Calculated properties

We ran HSE06 on the chromium interstitial in zinc-blende aluminum monophosphide (remark: a lower state may be missing; a charge may not be stable; this method missed its lab check on levels) and found that its emission width at 300 K (electron capture at charge +2) is 0.29 eV.

When the gas-phase dissociative ionization e⁻ + HiPr-amd → iPr-amd⁺ (rearranged) + H + 2 e⁻ (parent molecule: N,N'-diisopropylacetamidine) is calculated with PBE0-D3(BJ)//ωB97X-D3(BJ), the thermochemical threshold energy at 0 K is 9.52 eV.